DFT results

We ran r2SCAN+rVV10 on r2SCAN geometries on the recoil ejection of F from the surface of surface obtained by adding 7.2 F atoms per nm² to bare Mo(110) (T = 0 K, cell area A = 0.84 nm², outward recoil ⊥ surface, outermost F bound to 3 substrate Mo atoms) (remark: the same calculation in r2SCAN missed its lab check on differences between elements' cohesive energies) and found that its vertical dissociation energy for removing a neutral fluorine atom at fixed geometry is 5.48 eV.
We ran HSE06 on r2SCAN geometries on the recoil ejection of SiCl from the surface of Si0.5Ge0.5(100) (2×1), H-capped on every dimer atom, with 3.3 nm⁻² of the H exchanged for Cl (SiCl recoiling as a unit along the outward normal, bound to the surface by 3 Si–Ge bonds, its Si initially 1.93 Å below the uppermost atom, 1.22 nm² supercell at 0 K) (remark: not checked against measurements) and found that its unrelaxed binding energy of SiCl (cost of removal as a neutral unit, all atoms fixed) is 5.91 eV.
We ran HSE06 on r2SCAN geometries on the recoil ejection of Br from the surface of p(2×2)-reconstructed Ge(100) slab (initially adsorbate-free, tilted dimers) with HBr added at an areal density of 0.8 nm⁻² (outermost Br atom with 1 Br-Ge bond to the surface, recoil along the outward surface normal, 1.28 nm² cell, 0 K) (remark: the same calculation in r2SCAN missed its lab check on differences between elements' cohesive energies) and found that its vertical dissociation energy for removing a neutral bromine atom at fixed geometry is 3.27 eV.
We ran DFT (r2SCAN) on the recoil ejection of GaCl from the surface of initially bare amorphous InGaZnO4, then with 7.7 HCl per nm² added (kick along the outward normal to the group GaCl as a whole with ligands that it shared with its neighbours, which has 3 Ga-O, 1 Ga-Cl and 1 Cl-Zn bonds to the surface and whose Ga lies 4.11 Å below the highest atom, 1.16 nm² cell at 0 K) (remark: not checked against measurements; a learned potential made the glass) and found that its unrelaxed binding energy of GaCl (cost of removal as a neutral unit, all atoms fixed) is 8.74 eV.